a free-standing (110) slab of tetragonal (P42/nmc) Hf0.5Zr0.5O2 with 6 cation layers (orientation given in the axes of a 3.6 × 3.6 × 5.2 Å cell, Hf planes alternating with Zr planes, 1 NH3 per surface, in-plane cell area 26 Å²) was studied in HSE06 on r2SCAN+rVV10 geometries (remark: not checked against measurements; it may have no barrier to the lower form; sensitive to the arrangement of H; only metastable; the k-mesh can miss a band edge), where its average ionization potential of the two surfaces equals 6.97 eV, its electron affinity referenced to the mean vacuum level of the two surfaces equals 1.71 eV and its computed bandgap energy (counting any surface states) equals 5.3 eV.
Within optB88-vdW//r2SCAN+rVV10, MoCl5 adsorbed on a full inhibitor layer of butylphosphonic acid (bound by BuPO3H2 + OH* → PC4H10O3* + H2O; 1.4 per nm²) on amorphous WO3, OH coverage 4.1 nm⁻² (native WOx model) (surface cell area 1.46 nm²) (remark: not checked against measurements; one patch of a glass that a learned potential made) is found to have an adsorption energy for molecular (undissociated) adsorption, negative if favorable of -0.98 eV.
Hf3Ni4Ge4 (space group Immm) (r2SCAN structure, axes a < b < c) was studied in r2SCAN + Boltzmann transport with a constant mean free path (remark: this method missed its lab check; so anisotropic that a polycrystal's value can lie far from the mean), where its effective carrier density derived from the magnitude of the averaged Hall coefficient at 295 K equals 0.756 ×10²² cm⁻³ and its Hall mobility μH at 295 K per nanometer of mean free path equals 2.20 cm² V⁻¹ s⁻¹.
Within PBEsol ΔSCF on r2SCAN geometries, interstitial O in rutile SnO2 (space group P42/mnm) (charge 0, atom: O with 1 O at 1.50 Å and 2 Sn at 2.04 to 2.20 Å, part of the defect) (remark: such values missed their lab check) is found to have an O 1s core-level binding energy shift from the defect-free crystal of 1.44 eV.
gaseous AlCl3(py) (name: trichloro(pyridine)aluminium) was studied in r2SCAN-D4//ωB97X-D3(BJ) (remark: not checked against measurements), where its IP_vert equals 9.72 eV, its IE_ad equals 9.53 eV, its EA_vert equals 0.97 eV, its adiabatic electron affinity Eea equals 1.49 eV and its VDE (anion) equals 1.75 eV.
Within PBE0-D3(BJ)//ωB97X-D3(BJ), the gas-phase dissociative ionization e⁻ + GeMe3(NSi2H6) → GeMe2(NSi2H6)⁺ + CH3 + 2 e⁻ (remark: not checked against measurements) is found to have a thermodynamic threshold energy at 0 K of 9.42 eV.
Within r2SCAN meta-GGA, a Ga atom (bonded to 4 O; 3.04 Å from the defect) at interstitial H (charge -1; as H on metal; nearest metals In at 1.8 Å, Ga at 3.0 Å, Ga at 3.0 Å, In at 3.0 Å and Zn at 3.1 Å) in underdense amorphous InGaZnO4 of density 4.75 g/cm³ (remark: such values missed their lab check; a learned potential made the glass; usually not the lowest form at this charge) is found to have a ⁷¹Ga NMR quadrupolar coupling parameter C_Q of -22.4 MHz and an EFG tensor asymmetry of 0.36.
Within rev-vdW-DF2, the reaction Ti(CH3)(NH2)Cl3* + H* → Ti(NH2)Cl3* + CH4* on the N/Ti-terminated TiN(100) surface (remark: this method missed its lab check) is found to have an Ea relative to separately adsorbed reactants of 1.14 eV.
Within r2SCAN meta-GGA, gallium on the hafnium site near the interface of a-HfO2 on a-InGaZn4O7 (z = 3.8 Å into a-HfO2 (z = 0 at interface 1), bonding neighbors: 7 O) (remark: one site in one model; a metastable level in HSE06; includes a wider rearrangement of the stack; not converged with the cell's size; its depth differs with its charge; the same calculation in HSE06 missed its lab check) is found to have an E(+1/0) − EV, with EV of amorphous InGaZn4O7 of 0.82 eV and an E(0/-1) − EV, with EV of amorphous InGaZn4O7 of 0.48 eV.
SiH3N(CH3)2(ads) → N(CH3)2(ads) + SiH3(ads) on mixed-terminated (Co/Si) CoSi(100) was studied in harmonic transition-state theory on RPBE//rev-vdW-DF2 (remark: it probably has a faster way to split), where its base-10 logarithm of the forward reaction rate constant in s⁻¹ at 200 °C equals 2.0, its base-10 logarithm of the forward reaction rate constant in s⁻¹ at 300 °C equals 3.9, its base-10 logarithm of the forward reaction rate constant in s⁻¹ at 400 °C equals 5.2, its common logarithm of the rate constant of the back reaction in s⁻¹ per site, at 300 °C and unit coverages equals 3.3 and its log10 γ at 300 °C, γ = reaction probability per gas-surface collision equals -7.9.
Within r2SCAN meta-GGA, half-Heusler MgNiSb (r²SCAN geometry) is found to have an average Fermi velocity of 7.40 ×10⁵ m/s.
The reaction CHO2* + H* → H2 + CO2* at a full inhibitor layer of HCOOH (bound by HCOOH + NH2* → CHO2* + NH3; 4.3 per nm²) on amorphous Si3N4 with 4.3 NH2 and 4.3 NH per nm² (1.16 nm² cell) was studied in transition-state theory on rev-vdW-DF2//r2SCAN+rVV10 (remark: r2SCAN+rVV10 missed its lab check on layers' densities and losses; its edge-sharing tetrahedra may be unusually reactive; one patch of a glass that a learned potential made; the loss may only thin the layer; the slab has a lower form), where its lg(r_net / s⁻¹) per site, competing pathways excluded, T = 150 °C equals -25.6, its lg(r_net / s⁻¹) per site, competing pathways excluded, T = 250 °C equals -18.1, its lg(r_net / s⁻¹) per site, competing pathways excluded, T = 350 °C equals -13.0 and its lg(r_net / s⁻¹) per site, competing pathways excluded, T = 450 °C equals -9.3.
Within HSE06 on r2SCAN geometries (VASP), Al_Ga at the (110) APB in GaP (space group F-43m, no. 216) (after in-plane rigid-body translation from the ideal structure, charge state 0, relative to the same site in the bulk) (remark: not checked against measurements) is found to have an E_seg (0.9 Å from the fault midplane, coordinated by 3 P + 1 Ga) of 0.305 eV, a site energy at 2.9 Å from the fault center with 4 P neighbors of 0.009 eV and a site energy at 4.9 Å from the fault center with 4 P neighbors of 0.003 eV.
the gas-phase reaction LaCp2(OH) → LaCp2 + OH was studied in PBE0-D3(BJ) (remark: not checked against measurements), where its bond dissociation enthalpy at 298 K equals 499.8 kJ mol⁻¹ and its reaction entropy at a temperature of 298 K and a pressure of 1 bar equals 118 J/(mol K).
the gas-phase reaction Ta2I10 → 2 TaI5 was studied in ωB97M(2)//PBE0-D3(BJ) (remark: not checked against measurements), where its 298 K dissociation enthalpy equals 85.5 kJ mol⁻¹.
Within r2SCAN meta-GGA, N on O's site in amorphous In-Zn oxide (In:Zn = 2:1) (at an O site originally bonded to Zn at 1.96 Å, Zn at 2.04 Å, In at 2.13 Å, In at 2.20 Å) (remark: a learned potential made the glass; not checked against measurements, and a related check on crystals missed; one site in one model) is found to have a (+1/-1) defect level above the top of the valence band of 0.43 eV.
Within HSE06 on r2SCAN+rVV10 geometries, layered hexagonal AlN co-doped with 25 cat% Zn and 25 cat% Si, held flat (0 GPa, Al24Zn12Si12N48 quasirandom supercell, single configuration) (remark: not checked against measurements) is found to have a ΔE vs. wurtzite (B4) of 388.4 meV per formula unit.
Within LAK on r2SCAN geometries, an O atom (bonded to 2 Ga and 1 Zn at 1.83 to 1.96 Å) in amorphous ternary oxide containing gallium and zinc in a mole ratio of 5 to 1 (no defects, quench #2) (remark: such values missed their lab check; a learned potential made the glass) is found to have a ¹⁷O quadrupole coupling constant (C_Q) of 4.80 MHz.
Within rev-vdW-DF2//PBE0-D3(BJ), the gas-phase reaction AlBr → Al + Br (remark: not checked against measurements) is found to have an enthalpy of reaction at 298 K of 433.7 kJ mol⁻¹.
Within ωB97M-V//ωB97X-D3(BJ), the gas-phase dissociation GeCl2(OEt)⁻ → GeCl(OEt)⁻ + Cl (remark: not checked against measurements) is found to have a ΔE_diss(0 K) of 4.58 eV.
Within HSE06 hybrid DFT, oxygen vacancy (V_O) in amorphous indium gallium zinc oxide with In:Ga:Zn = 1:3:2 (Fermi level at the conduction band edge, relative to ½O2) (remark: a learned potential made the glass; not checked against measurements) is found to have a standard deviation among samples of the formation energy at the energetically most favorable site, charge +2 of 0.26 eV and a standard deviation among samples of the formation energy at the energetically most favorable site, charge 0 of 0.23 eV.
Within DD-r2SCAN, Li on Al's site next to a vacancy of N in wurtzite AlN (space group P63mc) (in its lowest form at each charge) (remark: not checked against measurements) is found to have a (0/-1) defect level above the top of the valence band of 2.58 eV, a shift per unit pressure of the (0/-1) defect level measured from the valence band edge, ET − EV of -21 meV/GPa and a linear pressure coefficient of E_CBM − ε(0/-1) of 65 meV/GPa.
The reaction Ge2H6(g) → GeH3* + GeH3* (dissociative adsorption) at the two atoms of one dimer (bare Si and bare Si) on Si(001) 2×1 surface, H-terminated away from the reaction site, with one P atom in the nearest top-layer site of the same kind not bonded to the reaction site (no H bonded to P, surface unit cell of 2.36 nm²) was studied in RPBE//r2SCAN+rVV10 (remark: not checked against measurements), where its energy of adsorption before reaction, with negative values for bound states equals 0.18 eV and its energy of reaction, from isolated reactants to product equals -1.89 eV.
the reaction AlCl2* + CoCl2* → AlCl3* + CoCl* on the Al/Co-terminated CoAl(110) surface was studied in harmonic transition-state theory on RPBE//rev-vdW-DF2 (remark: the program warned about an electronic state; only an estimate, as no saddle converged), where its log10(kf/s⁻¹) at 200 °C, per site at unit coverages equals 13.0, its log10(kf/s⁻¹) at 300 °C, per site at unit coverages equals 12.9, its log10(kf/s⁻¹) at 400 °C, per site at unit coverages equals 12.9 and its common logarithm of the rate constant of the back reaction in s⁻¹ per site, at 300 °C and unit coverages equals 7.8.